DFT-r2SCAN run on Sb4S3SeTe2, ultrathin sheet (remark: doubtful) finished: ionization energy = 5.29 eV
r²SCAN+rVV10 run on In (space group P63/mmc), (0001) surface, 13.8 Å film finished: work function = 4.04 eV [experimental value: In (I4/mmm): work function = 4.09 eV (polycrystal, photoelectric effect)]
DFT-PBE run on zinc-blende MgSe (space group F-43m), (110) surface, 8.4 Å film finished: surface energy per unit area = 0.44 J m-2
DFT-PBE run on rock-salt LaSb, neutral La vacancy, supercell size: 32 atoms finished: mean density of states in a window of roughly ±0.4 eV centred on E_F = 0.385 states/eV per atom
DFT (LDA) run on LuFeNiB2C (space group I-4m2) finished: mean atomic volume = 10.0 Å3/atom
DFT-PBEsol run on NaSn2 (space group C2/m), neutral Na self-interstitial, supercell size: 24 atoms finished: displacement d_max of the most displaced host atom = 0.790 Å
AM05 run on MoGeO4 (space group Cmmm), (010) surface, 13.4 Å film (remark: not the ground state) finished: magnetization M = 0.17 Bohr magnetons per atom
MACE-MPA-0 (machine-learned potential) run on D023 HfAl3(100) surface, 5.9 Å thick finished: surface energy per unit area = 1.65 J m-2
vdW-DF-C09 run on TiPtS2Se2 (space group P-3m1), Sb incorporated on the Pt sublattice, 1 of 4 replaced (remark: doubtful) finished: mean density of states in a window of roughly ±0.4 eV centred on E_F = 0.295 states/eV per atom
DFT (LDA) run on Ga2HfZrP4F2 (space group Imm2) (remark: doubtful: it includes the strain energy of another functional's geometry) finished: formation energy from the elements = -1.04 eV per atom
DFT (LDA) run on monoclinic BaBiO3 (space group C2/m) finished: formation energy from the elements = -2.13 eV per atom
PBE+D3(BJ) run on 1T-PtSe2, neutral F at an interstitial site, supercell size: 27 atoms finished: mean density of states in a window of roughly ±0.4 eV centred on E_F = 0.234 states/eV per atom